Computed values

With r²SCAN ΔSCF on r²SCAN+rVV10 geometries, we obtain for a surface Mo atom (bonded to O and 10 Mo, and to Cl of the adsorbate; 1.1 Å below the adsorbate-free surface's top heavy atom; one of 2 alike) beside reacted SiHCl3 (split into Cl2HSi (on O) and Cl (on Mo)) on Mo(110) slab with a p(2×1) array of O adatoms in threefold-coordinated hollows (½ monolayer) (coverage 0.89 per nm²) (remark: its lab check passed, but had no case like this; other products may be lower) a Mo 3d5/2 binding energy (referenced to the Fermi level, calibrated to one measured line) of 228.10 eV, a Mo 3d5/2 binding energy shift relative to the substrate peak of 0.21 eV, an initial-state contribution to the Mo 3d5/2 core-level shift relative to the substrate peak of 0.36 eV and a relaxation contribution to the Mo 3d5/2 chemical shift with respect to the substrate peak of -0.15 eV.